DFT results

crystal & space group & method & result \\
\hline
K$_{2}$LiVF$_{6}$ & Fm$\bar{3}$m, #225 & r2SCAN+U & volume per atom 13 Å3/atom \\
CdHCl$_{3}$ & P2$_{1}$/m, #11 & r2SCAN+rVV10 & closest H–Cl contact distance 1.32 Å; closest Cd–Cl contact distance 2.57 Å \\
Sr$_{2}$Ag$_{3}$AuSn$_{4}$ & P$\bar{4}$m2, #115 & r²SCAN & tin 5p occupation number per atom 3.2; E$_{F}$-referenced center of mass of the occupied Sn 5p partial DOS -2.59 eV \\
MnS$_{6}$F$_{2}$ & C2/m, #12 & r2SCAN+rVV10 & hole DOS mass m$_{dh}$ 4.1 m0; valence-band effective DOS at 300 K 2.1e+20 cm^-3; VB1–VB2 splitting in the spin channel of the VBM 0.14 eV \\
TaMoGa & I4mm, #107 & r²SCAN & closest Ta–Mo contact distance 2.75 Å; closest Mo–Ga contact distance 2.77 Å \\
TlHgSbS$_{3}$ & P2$_{1}$/m, #11 & r2SCAN+rVV10 & m$_{e}$* 0.36 m0 \\
Cs4CdZnPb2 & C2/m & r2SCAN shifted to the HSE06 gap & refractive index at 589 nm at 33° to the c axis 3.18; principal refractive index at 589 nm (34° from a) 4.08; refractive index along the b axis at 589 nm 2.66 \\
LaNi$_{4}$Ga & Cmmm, #65 & r²SCAN & volume per atom 15 Å3/atom \\